First-principles data

Ni2SSe (space group P-4m2, no. 115) / DFT-PBEsol / enthalpy of formation: -0.27 eV/atom
PuAl3 (space group Pm-3m) / PET-OMat-S (machine-learned potential) / enthalpy of formation: -0.32 eV/atom [experiment: PuAl3 (phase not stated): formation enthalpy = -180.8 kJ/mol]